Calculated properties

near-interface oxygen vacancy in a-Al2O3/a-InGa3Zn2O8, 1.9 Å into the amorphous Al2O3 from interface 1, at a site bonded to 2 Al + 1 Ga | HSE06 (remark: one site in one model; one charge is only metastable; this method missed its lab check; includes rebonding) | vertical level above valence band of amorphous InGa3Zn2O8 (charge 0 to +1): 1.01 eV | relaxation energy after the vertical transition (charge 0 to +1): 1.99 eV | mass-weighted displacement ΔQ between the charge states (+1/0): 7.9 amu^½ Å